{"formula": "amorphous B75N25 at 3.126 g/cm³", "xc": "r2SCAN+rVV10", "remark": "a learned potential made the glass", "Young's modulus of elasticity [GPa]": 614.709, "mean coordination": 4.988, "average nearest-neighbor bond length [Å]": 1.666, "energy of formation ΔEf [eV/atom]": -0.235, "hydrostatic pressure [GPa]": 24.354}
{"formula": "non-crystalline Zr0.6Ta0.34Si0.06", "xc": "r²SCAN", "remark": "a learned potential made the glass", "harmonic specific heat at 500 K [J g⁻¹ K⁻¹]": 0.208, "harmonic specific heat at 600 K [J g⁻¹ K⁻¹]": 0.209}
{"formula": "B-H-Si glass (25 at.% H and 6 at.% Si, balance B, mass density 1.876 g cm⁻³)", "xc": "r2SCAN with HSE06's shift", "remark": "a learned potential made the glass; this method failed a lab check: refractive index", "n(633 nm)": 2.830}
{"formula": "Si0.75O0.09H0.16 glass (mass density 2.196 g cm⁻³)", "xc": "r²SCAN", "remark": "a learned potential made the glass", "static relative permittivity": 11.986}